Within r2SCAN with half a core hole, an O atom (neighbours Zn at 1.90 Å (which has 4 O), In at 2.07 Å (5 O), In at 2.11 Å (5 O); 2.89 Å from the defect) at an O vacancy (charge +2; the missing O was bonded to 3 In and 1 Zn; nearest metals Zn at 2.1 Å, In at 2.5 Å, In at 2.6 Å, In at 2.8 Å and Zn at 3.1 Å) in a-InGaZnO (In:Ga:Zn = 5:1:3) (remark: such values missed their lab check; a learned potential made the glass; includes a lasting rearrangement of the glass) is found to have an O K-edge XANES onset shift (same atom, with defect minus without) of -0.65 eV and an O K-edge absorption centroid shift relative to the same atom without the defect of 0.13 eV.
An O atom (neighbours In at 2.04 Å (which has 5 O), In at 2.12 Å (5 O), In at 2.27 Å (6 O), Zn at 2.35 Å (5 O); 2.58 Å from the defect) at an O vacancy (charge +2; the missing O was bonded to 3 In and 1 Zn; nearest metals Zn at 2.1 Å, In at 2.4 Å, In at 2.5 Å, In at 2.6 Å and In at 3.1 Å) in amorphous In-Zn oxide (In:Zn = 5:1) was studied in LAK with a full core hole on r2SCAN geometries (remark: such values missed their lab check; a learned potential made the glass), where its O K-edge XANES onset shift (same atom, with defect minus without) equals -0.33 eV and its O K-edge absorption centroid shift relative to the same atom without the defect equals -0.22 eV.
An O atom (neighbours Ga at 1.91 Å (which has 5 O), Zn at 2.12 Å (4 O), In at 2.12 Å (5 O), In at 2.37 Å (6 O); 2.41 Å from the defect) at an O vacancy (charge +2; the missing O was bonded to 2 Ga and 1 Zn; nearest metals Ga at 1.9 Å, Zn at 2.1 Å, Ga at 2.6 Å, Ga at 3.4 Å and Ga at 3.4 Å) in a-InGaZnO (In:Ga:Zn = 1:4:1) was studied in r2SCAN with half a core hole (remark: such values missed their lab check; a learned potential made the glass; includes a lasting rearrangement of the glass), where its O K-edge XANES onset shift (same atom, with defect minus without) equals 0.28 eV and its O K-edge absorption centroid shift relative to the same atom without the defect equals -0.04 eV.
An O atom (neighbours Zn at 1.95 Å (which has 4 O), Zn at 1.96 Å (4 O), In at 2.10 Å (3 O), In at 2.51 Å (5 O); 2.86 Å from the defect) at an O vacancy (charge 0; the missing O was bonded to 1 In and 2 Zn; nearest metals In at 1.2 Å, Zn at 1.8 Å, Zn at 1.8 Å, In at 3.4 Å and Zn at 3.5 Å) in a-In-Zn-O (cation ratio In:Zn = 1:1) was studied in r2SCAN with half a core hole (remark: such values missed their lab check; a learned potential made the glass), where its O K-edge XANES onset shift (same atom, with defect minus without) equals 0.33 eV and its O K-edge absorption centroid shift relative to the same atom without the defect equals -0.23 eV.
Within r2SCAN with a full core hole, an O atom (of a hydroxyl; neighbours In at 2.09 Å (which has 7 O), In at 2.19 Å (6 O), In at 2.36 Å (6 O); H at 1.006 Å; 1.01 Å from the defect) at interstitial H (charge +1; as a hydroxyl; nearest metals In at 2.3 Å, In at 2.5 Å, In at 2.8 Å, In at 2.8 Å and In at 2.8 Å) in a-In-Ga-O (cation ratio In:Ga = 2:1) (remark: such values missed their lab check; a learned potential made the glass) is found to have an O K-edge XANES onset shift (same atom, with defect minus without) of 2.00 eV and an O K-edge absorption centroid shift relative to the same atom without the defect of 1.39 eV.
An O atom (neighbours Ga at 1.88 Å (which has 4 O), Ga at 1.90 Å (4 O), Ga at 1.93 Å (4 O); 3.81 Å from the defect) at an O vacancy (charge +2; the missing O was bonded to 3 Ga; nearest metals Ga at 1.7 Å, Ga at 2.1 Å, Ga at 2.2 Å, Ga at 2.5 Å and Ga at 3.3 Å) in a-In-Ga-O (cation ratio In:Ga = 1:5) was studied in r2SCAN with a full core hole (remark: such values missed their lab check; a learned potential made the glass), where its O K-edge XANES onset shift (same atom, with defect minus without) equals 0.67 eV and its O K-edge absorption centroid shift relative to the same atom without the defect equals -0.23 eV.
Within r2SCAN with a full core hole, an O atom (neighbours Ga at 1.84 Å (which has 4 O), Zn at 2.04 Å (3 O), Zn at 2.06 Å (4 O), Zn at 2.10 Å (5 O); 2.65 Å from the defect) at an O vacancy (charge 0; the missing O was bonded to 1 Ga and 2 Zn; nearest metals Ga at 1.5 Å, Zn at 1.6 Å, Zn at 2.5 Å, Ga at 3.2 Å and Ga at 3.5 Å) in amorphous Ga-Zn oxide (Ga:Zn = 5:1) (remark: such values missed their lab check; a learned potential made the glass) is found to have an O K-edge XANES onset shift (same atom, with defect minus without) of 0.07 eV and an O K-edge absorption centroid shift relative to the same atom without the defect of -0.04 eV.
An O atom (neighbours Zn at 2.01 Å (which has 4 O), In at 2.11 Å (5 O), In at 2.20 Å (5 O), In at 2.32 Å (4 O); 3.29 Å from the defect) at an O vacancy (charge 0; the missing O was bonded to 3 In; nearest metals In at 1.4 Å, In at 2.1 Å, In at 2.4 Å, In at 3.3 Å and In at 3.3 Å) in a-In-Zn-O (cation ratio In:Zn = 2:1) was studied in r2SCAN with half a core hole (remark: such values missed their lab check; a learned potential made the glass), where its O K-edge XANES onset shift (same atom, with defect minus without) equals -0.30 eV and its O K-edge absorption centroid shift relative to the same atom without the defect equals 0.08 eV.
An O atom (of a hydroxyl; neighbours Ga at 1.87 Å (which has 4 O), In at 2.21 Å (6 O); H at 0.964 Å; 0.96 Å from the defect) at interstitial H (charge +1; as a hydroxyl; nearest metals Ga at 2.4 Å, In at 2.7 Å, Ga at 3.3 Å, Zn at 3.5 Å and Ga at 3.7 Å) in amorphous InGaZnO$_4$ with a low mass density of 4.75 g cm⁻³ was studied in r2SCAN with half a core hole (remark: such values missed their lab check; a learned potential made the glass), where its O K-edge XANES onset shift (same atom, with defect minus without) equals 2.63 eV and its O K-edge absorption centroid shift relative to the same atom without the defect equals 1.62 eV.
The O atom (of those within 4 Å) whose 1s level changes most at an O vacancy (charge +2) in amorphous Ga$_2$O$_3$ was studied in r2SCAN with half a core hole (remark: such values missed their lab check; a learned potential made the glass; some sites aren't minima in HSE06; some sites include a lasting rearrangement of the glass), where its O K-edge XANES onset energy shift with respect to the same atom in the defect-free host, 39-site average equals -0.06 eV, its ΔE$_{onset}$ (O K-edge XAS, same atom with defect minus without, min over 39 sites) equals -2.34 eV, its chemical shift of the O K absorption edge onset relative to the same atom with no defect (top of the range over 39 sites) equals 0.92 eV, its spread (1 s.d.) of the X-ray absorption onset shift at the oxygen K edge among 39 sites equals 0.59 eV, its shift of the O K-edge absorption onset relative to the same atom without the defect, mean over the 34 sites bonded to 3 Ga equals 0.07 eV and its shift of the O K-edge absorption onset relative to the same atom without the defect, mean over the 3 sites bonded to 4 Ga equals -0.45 eV.
Within r2SCAN with a full core hole, an O atom (neighbours Ga at 1.87 Å (which has 4 O), Ga at 1.88 Å (4 O), Ga at 1.92 Å (4 O); 2.9 Å from the defect) at an O vacancy (charge 0; the missing O was bonded to 1 In and 2 Ga; nearest metals Ga at 1.6 Å, In at 1.7 Å, Ga at 2.8 Å, Ga at 3.2 Å and Ga at 3.6 Å) in amorphous In-Ga-Zn oxide (In:Ga:Zn = 2:3:1) (remark: such values missed their lab check; a learned potential made the glass; includes a lasting rearrangement of the glass) is found to have an O K-edge XANES onset shift (same atom, with defect minus without) of 0.52 eV and an O K-edge absorption centroid shift relative to the same atom without the defect of 0.15 eV.
An O atom (neighbours Ga at 1.84 Å (which has 4 O), Ga at 1.85 Å (4 O), Zn at 1.93 Å (4 O); 3.76 Å from the defect) at an O vacancy (charge +2; the missing O was bonded to 2 Ga and 1 Zn; nearest metals Ga at 1.9 Å, Zn at 2.0 Å, Ga at 2.7 Å, Ga at 3.3 Å and Zn at 3.4 Å) in a-Ga-Zn-O (cation ratio Ga:Zn = 1:1) was studied in LAK with a full core hole on r2SCAN geometries (remark: such values missed their lab check; a learned potential made the glass), where its O K-edge XANES onset shift (same atom, with defect minus without) equals -0.35 eV and its O K-edge absorption centroid shift relative to the same atom without the defect equals 0.41 eV.
An O atom (neighbours Zn at 1.94 Å (which has 4 O), Zn at 1.98 Å (4 O), Zn at 2.01 Å (4 O), Zn at 2.17 Å (5 O); 2.06 Å from the defect) at an O vacancy (charge +2; the missing O was bonded to 4 Zn; nearest metals Zn at 1.9 Å, Zn at 2.0 Å, Zn at 2.2 Å, Zn at 2.5 Å and Zn at 3.4 Å) in a-InGaZnO (In:Ga:Zn = 1:1:4) was studied in r2SCAN with a full core hole (remark: such values missed their lab check; a learned potential made the glass; includes a lasting rearrangement of the glass), where its O K-edge XANES onset shift (same atom, with defect minus without) equals -0.82 eV and its O K-edge absorption centroid shift relative to the same atom without the defect equals 0.19 eV.
An O atom (neighbours Ga at 2.08 Å (which has 4 O), In at 2.09 Å (5 O), In at 2.14 Å (5 O), In at 2.50 Å (6 O); 2.47 Å from the defect) at an O vacancy (charge +2; the missing O was bonded to 1 In, 1 Ga and 1 Zn; nearest metals Ga at 2.2 Å, In at 2.5 Å, Zn at 2.6 Å, In at 3.1 Å and Ga at 3.5 Å) in a-InGaZnO (In:Ga:Zn = 3:2:1) was studied in r2SCAN with half a core hole (remark: such values missed their lab check; a learned potential made the glass), where its O K-edge XANES onset shift (same atom, with defect minus without) equals 0.01 eV and its O K-edge absorption centroid shift relative to the same atom without the defect equals -0.13 eV.
An O atom (of a hydroxyl; neighbours Ga at 2.11 Å (which has 6 O), In at 2.18 Å (6 O), In at 2.51 Å (6 O); H at 1.008 Å; 1.01 Å from the defect) at interstitial H (charge +1; as a hydroxyl; nearest metals Ga at 2.5 Å, In at 2.5 Å, In at 2.6 Å, Ga at 2.7 Å and In at 2.8 Å) in amorphous In-Ga-Zn oxide (In:Ga:Zn = 4:2:3) was studied in LAK with a full core hole on r2SCAN geometries (remark: such values missed their lab check; a learned potential made the glass), where its O K-edge XANES onset shift (same atom, with defect minus without) equals 1.53 eV and its O K-edge absorption centroid shift relative to the same atom without the defect equals 1.02 eV.
An O atom (of a hydroxyl; neighbours Ga at 1.93 Å (which has 4 O), Zn at 2.06 Å (4 O), In at 2.31 Å (6 O); H at 0.982 Å; 0.98 Å from the defect) at interstitial H (charge +1; as a hydroxyl; nearest metals Ga at 2.4 Å, Zn at 2.5 Å, Ga at 2.7 Å, Zn at 2.8 Å and In at 2.9 Å) in amorphous In-Ga-Zn oxide (In:Ga:Zn = 1:1:2) was studied in r2SCAN with a full core hole (remark: such values missed their lab check; a learned potential made the glass), where its O K-edge XANES onset shift (same atom, with defect minus without) equals 2.23 eV and its O K-edge absorption centroid shift relative to the same atom without the defect equals 0.93 eV.
Within LAK with a full core hole on r2SCAN geometries, an O atom (neighbours Zn at 1.97 Å (which has 4 O), Zn at 2.04 Å (4 O), In at 2.09 Å (5 O), In at 2.33 Å (6 O); 2.45 Å from the defect) at an O vacancy (charge 0; the missing O was bonded to 1 Ga and 3 Zn; nearest metals Ga at 1.4 Å, Zn at 1.7 Å, Zn at 1.8 Å, Zn at 2.5 Å and Zn at 3.5 Å) in a-InGaZnO (In:Ga:Zn = 1:3:6) (remark: such values missed their lab check; a learned potential made the glass) is found to have an O K-edge XANES onset shift (same atom, with defect minus without) of 0.02 eV and an O K-edge absorption centroid shift relative to the same atom without the defect of 0.14 eV.